Computed values

rhombohedral BiAsTeSe₂ (space group R3m, #160) | HSE06 | computed lowest direct bandgap: 0.46 eV | bandgap calculated with spin–orbit coupling (SOC): 0.00 eV
monoclinic CaAsS₃ (space group C2/m, #12) | HSE06 | computed band gap: 3.05 eV
monoclinic SrAg₃As₂ (space group C2/m, #12) | r2SCAN | ΔH_f: -0.45 eV per atom
ZnBe2S3 (space group Fdd2), (100) surface | r2SCAN | ionization potential (IP): 6.62 eV
trigonal Tl₄V₂O₇ (space group P3̄m1, #164), Oᵢ | the study of a defect (r²SCAN, against HSE06's band edges) | mid-gap defect formation energy in the most favourable chemical-potential limit: 1.21 eV | interstitial E_f at E_F = E_g/2 (elemental chemical potential): 0.11 eV | E_form (lowest-energy defect site, midgap E_F, growth conditions favouring the defect): 1.21 eV
monoclinic Bi₂Mo₃O₁₂ (space group P2₁/c, #14), Alᵢ | the study of a defect (r²SCAN, against HSE06's band edges) | mid-gap defect formation energy in the most favourable chemical-potential limit: 0.51 eV | interstitial E_f at E_F = E_g/2 (elemental chemical potential): -5.55 eV
orthorhombic Pr₂NBr₂Cl (space group Ibam, #72) | HSE06 (remark: 4f levels left out) | computed lowest direct bandgap: 4.08 eV
Ge3AsTe6 (space group P21/m), scheme: MBD-FI, parts: layers | HSE06 without dispersion (on r²SCAN+rVV10's structures) | E_exf (HSE06, no dispersion): 4.9 meV/Å^2
orthorhombic Zr₃PbC (space group Pnma, #62) | r2SCAN | shear elastic modulus: 36 GPa | Young's modulus E: 98 GPa
triclinic Zr₃SnO₈ (space group P1, #1) | r2SCAN | self-trapping energy of the electron polaron: 0.37 eV | electron polaron level below the CBM: 1.51 eV | electron self-trapping energy at a metal or metalloid site: 0.37 eV
tetragonal Ag₂CdSnTe₄ (space group I4̄2m, #121) | the study of doping limits (r²SCAN+rVV10, against HSE06's band edges) | n-type doping limit (E_CBM − E_F): 0.123 eV | E_F − E_V at the p-type doping limit: 0.07 eV
wolframite-type ScNbO₄ (space group P2/c, #13) | r2SCAN | optical dielectric constant calculated with r2SCAN: 4.98
tetragonal NaZnAs (space group P4/nmm, #129) | r²SCAN+rVV10, without spin-orbit coupling, over all directions | electron effective mass: 0.25 m_0
tetragonal Ag₅Au₄ (space group I4/mmm, #139) | r2SCAN | ΔH_f: -0.07 eV per atom
cubic Co₃Be₅ (space group Im3̄m, #229) | r2SCAN | shear elastic modulus: 139 GPa | Young's modulus E: 337 GPa
orthorhombic TaVW (001) (space group Imma, #74) | r2SCAN | specific surface energy: 3.27 J/m²